Calculated properties

an O vacancy near the interface of amorphous SiO2 on amorphous InGaZnO4 (model 2), 6.6 Å into the amorphous InGaZnO4 from interface 1, at a site bonded to 3 Ga + 1 In by HSE06 hybrid DFT (remark: one site in one model; a metastable level; the glass itself may hold the carrier; this method missed its lab check; includes rebonding) => vertical charge transition level above the VBM of amorphous InGaZnO₄ (charge +1 → 0) 3.01 eV, structural relaxation energy after vertical charging, q = +1 to q = 0 1.03 eV, vertical charge transition level above the VBM of amorphous InGaZnO₄ (charge 0 → +1) 0.38 eV, structural relaxation energy after vertical charging, q = 0 to q = +1 1.60 eV, mass-weighted structural difference between the equilibrium geometries in charge states +1 and 0 11.9 amu^½ Å